{"compound": "PtTaS4", "space_group": "#10", "method": "rev-vdW-DF2", "calculated bandgap [eV]": 0.00}
{"compound": "RuCoBr6", "space_group": "P-31m", "method": "PBE+D3(BJ)", "formation energy [eV per atom]": -0.52}
{"compound": "NbTa5C6", "space_group": "#174", "system": "at 1.5 GPa", "method": "DFT-PBE", "DOS within ~0.4 eV of E_F [states/eV per atom]": 0.507}
{"compound": "W3ReS8", "space_group": "P-6m2", "system": "at 1.5 GPa", "method": "PBE+D3(BJ)", "calculated bandgap [eV]": 0.00}